Within r2SCAN+SOC, LuTaS4 (#15) (remark: doubtful: it includes the strain energy of another functional's geometry) is found to have a ΔEf of -1.53 eV atom⁻¹.

NiPd5In2Sn4 (Immm) was studied in DFT-PBEsol, where its ΔEf equals -0.47 eV atom⁻¹.

Within DFT-PBEsol, ZrTiPdIn (#99) is found to have a ΔEf of -0.43 eV atom⁻¹.

V3MoSe2Te6 (#156) was studied in SCAN+rVV10, where its ΔEf equals -0.43 eV atom⁻¹.

Ta4CuPtAl4 (#38) was studied in DFT-HSE06, where its ΔEf equals -0.41 eV atom⁻¹.

Within BEEF-vdW, Ti3STe5 (#156) is found to have a ΔEf of -0.79 eV atom⁻¹.

Mg4ZnHgO6 (#12) was studied in BEEF-vdW, where its ΔEf equals -2.04 eV atom⁻¹.

MgHg3S2Te2 (#38) was studied in LAK (remark: doubtful: it includes the strain energy of another functional's geometry), where its ΔEf equals -0.31 eV atom⁻¹.

LiCu2P2 (#139) was studied in DFT-PBEsol, where its ΔEf equals -0.36 eV atom⁻¹.

Co7Al (#225) was studied in PET-OMat-S (machine-learned potential), where its ΔEf equals -0.07 eV atom⁻¹.

Within DFT-HSE06, alpha-NaFeO2-type SrHfN2 (#166) (remark: doubtful: it includes the strain energy of another functional's geometry) is found to have a ΔEf of -1.42 eV atom⁻¹.

Within SOGGA11, MgLa2HfO6 (#148) (remark: doubtful: it includes the strain energy of another functional's geometry) is found to have a ΔEf of -2.94 eV atom⁻¹.

HfIr2Cu (#139) was studied in PET-OMat-S (machine-learned potential), where its ΔEf equals -0.53 eV atom⁻¹.

Within DFT-PBEsol, Mg3Zn3SSe2Te3 (#6) is found to have a ΔEf of -0.77 eV atom⁻¹.

BaScAgTe3 (#63) was studied in vdW-DF-cx (remark: doubtful: it includes the strain energy of another functional's geometry), where its ΔEf equals -1.17 eV atom⁻¹.

Within PET-MAD-S 1.6 (machine-learned potential), Ti4Zr3VGe4 (I-42m) is found to have a ΔEf of -0.51 eV atom⁻¹.

Within DFT-PBEsol, Cd3GeN (#221) is found to have a ΔEf of 0.51 eV atom⁻¹.

Within DFT-r2SCAN, FeTaTe3 (P21/m) (remark: doubtful: it includes the strain energy of another functional's geometry) is found to have a ΔEf of -0.30 eV atom⁻¹.

Pt3Au6Zn2Hg (#35) was studied in PET-OMat-S (machine-learned potential), where its ΔEf equals -0.12 eV atom⁻¹.

Within MS0, PbZrO3 (#8) is found to have a ΔEf of -2.63 eV atom⁻¹.

Within DFT-r2SCAN, Li2MgGeSeS3 (#1) is found to have a ΔEf of -1.18 eV atom⁻¹.

Ca2Pt2Ga (#71) was studied in PET-MAD-S 1.6 (machine-learned potential), where its ΔEf equals -1.04 eV atom⁻¹.

Within MACE-MPA-0 (machine-learned potential), YLuHgO2 (I4mm) (remark: doubtful: it relaxed to a cell whose proportions differ from the given one's by over 8%) is found to have a ΔEf of -2.61 eV atom⁻¹.

KAuCdS2 (P2/c) was studied in MACE-MPA-0 (machine-learned potential) (remark: doubtful: it relaxed to a cell whose proportions differ from the given one's by over 8%), where its ΔEf equals -0.71 eV atom⁻¹.

Mn2CuGe (#123) was studied in DFT (LDA), where its ΔEf equals 0.07 eV atom⁻¹.

Pb7Se6Te (#160) was studied in DFT-HSE06, where its ΔEf equals -0.42 eV atom⁻¹.

Within DFT-r2SCAN, Y6Al2C (#225) is found to have a ΔEf of -0.42 eV atom⁻¹.

Hf3C2 (#166) was studied in MACE-MPA-0 (machine-learned potential), where its ΔEf equals -0.86 eV atom⁻¹.

NbV2RuN4 (#156) was studied in DFT-HSE06 (remark: doubtful: it includes the strain energy of another functional's geometry), where its ΔEf equals -0.70 eV atom⁻¹.

Within DFT-PBEsol, ordered Ba0.75Sr0.25Sn2 (#31) is found to have a ΔEf of -0.60 eV atom⁻¹.

Within DFT-r2SCAN, MgYIr2Ge2 (P-3m1) is found to have a ΔEf of -0.71 eV atom⁻¹.

Hf6SeS5 (#189) was studied in DFT-PBEsol, where its ΔEf equals -1.49 eV atom⁻¹.